First-principles data

crystal & case & method & remark & result \\
\hline
CH3O adsorbed on Mo(110) & - & RPBE//rev-vdW-DF2 & the same calculation in rev-vdW-DF2 missed its lab check & reaction energy to form it from the gases CH$_{4}$, H$_{2}$O and H$_{2}$ 0.31 eV \\
CCHCHCHCHC adsorbed on the Ru (10$\bar{1}$5) facet & - & r²SCAN+rVV10//rev-vdW-DF2 & the same calculation in rev-vdW-DF2 missed its lab check & formation energy with CH$_{4}$(g) and H$_{2}$(g) as reference states 4.88 eV \\
F on O's site in amorphous InGaZnO4 & mean over sites, Fermi level at the conduction band minimum, against ½F2 and ½O2 & HSE06 & a learned potential made the glass; not checked against measurements; some sites trap no further electrons & ΔE$_{f}$ (charge +1) -0.82 eV \\
atomic Rh adsorbed on Rh(111) precovered with 3.0 PF3 per nm² & lateral cell area: 1.01 nm² & optB88-vdW//rev-vdW-DF2 & the same calculation in rev-vdW-DF2 missed its lab check on clean surfaces & formation energy with respect to Rh(s) 1.46 eV; shift in adsorption energy vs. the clean surface (positive if weaker) -0.01 eV \\